DFT results

Crystal	Space group	System	Theory	Result
Zr2FeAl3	R-3m, rhombohedral	Ta dopant on a Zr site (TaZr), 1 in 8	BEEF-vdW	density of electronic states g(E) within roughly 0.4 eV on either side of the Fermi level 0.908 states/eV per atom; spin polarization P close to the Fermi level -5.91 %; net spin magnetic moment per cell 7.235 μ_B; largest local spin magnetic moment μ_spin 2.021 μ_B
MgAuCu2	P4/mmm, tetragonal	neutral Mg-on-Au antisite (MgAu), 32-atom cell	DFT-PBEsol	density of electronic states g(E) within roughly 0.4 eV on either side of the Fermi level 0.308 states/eV per atom
Zr2S	P63/mmc	Sn substituting for Zr, 1 in 16	r2SCAN+SOC	density of electronic states g(E) within roughly 0.4 eV on either side of the Fermi level 0.473 states/eV per atom
AgCu2	Fd-3m, cubic	neutral vacant Ag site (VAg), 24-atom cell	WC	density of electronic states g(E) within roughly 0.4 eV on either side of the Fermi level 0.314 states/eV per atom
Nb2Co3Ge	P63/mmc, hexagonal	-	v2-sregTM	density of electronic states g(E) within roughly 0.4 eV on either side of the Fermi level 1.159 states/eV per atom
Ag2AlTe3	Cc, monoclinic	neutral vacant Te site (VTe) (site 3 of 3), 36-atom cell	DFT-PBEsol	density of electronic states g(E) within roughly 0.4 eV on either side of the Fermi level 0.423 states/eV per atom
FeAl3Si2	Pbcn, orthorhombic	Zn dopant on a Fe site (ZnFe), 12.5% Zn	DFT-PBEsol	density of electronic states g(E) within roughly 0.4 eV on either side of the Fermi level 0.262 states/eV per atom
Pd3Si	I-4, tetragonal	-	DFT-HSE06	density of electronic states g(E) within roughly 0.4 eV on either side of the Fermi level 0.311 states/eV per atom